compound & space group & system & functional & remark & result \\
\hline
Mg2Rh & I4/mmm & (110) facet, 8.9-Å-thick slab & PBEsol & doubtful & electronic density of states near the Fermi level (within about 0.2 eV) 0.477 states/eV per atom \\
Ti6CuTe2 & P-62m & - & HSE06 & - & electronic density of states near the Fermi level (within about 0.2 eV) 0.381 states/eV per atom \\
CoPt2Pd & R-3m & (11-20) facet, 8.1-Å-thick slab & WC & - & electronic density of states near the Fermi level (within about 0.2 eV) 1.322 states/eV per atom; spin polarisation of the electronic states near the Fermi level -29.04 %; highest spin magnetic moment among all atomic sites 2.135 μB \\
Hf5ZrCo4 & P4/mmm & - & PBEsol & - & electronic density of states near the Fermi level (within about 0.2 eV) 0.986 states/eV per atom; spin polarisation of the electronic states near the Fermi level -14.10 %; modulus of rigidity (Hill average) 54.71 GPa; Young's modulus (Voigt–Reuss–Hill average) 146.4 GPa; c11 243.1 GPa; c12 120.5 GPa \\
ScNiAl2 & Cmcm & (001) facet, 16.6-Å-thick slab & HSE06 & - & electronic density of states near the Fermi level (within about 0.2 eV) 0.328 states/eV per atom \\
PtAuGa2 & - & film with its surfaces parallel to the (110) planes, ~9 Å thick, indexed on the ordered crystal's axes, outermost Ga replaced by In & HSE06 & doubtful & electronic density of states near the Fermi level (within about 0.2 eV) 0.409 states/eV per atom \\
LaGa2Al4 & Cmmm & (100) facet, 6.3-Å-thick slab & r2SCAN & doubtful & electronic density of states near the Fermi level (within about 0.2 eV) 0.480 states/eV per atom \\
Ru2AuAl3 & P4/mmm & (110) surface, 8.7 Å film & r²SCAN+SOC & - & electronic density of states near the Fermi level (within about 0.2 eV) 0.366 states/eV per atom \\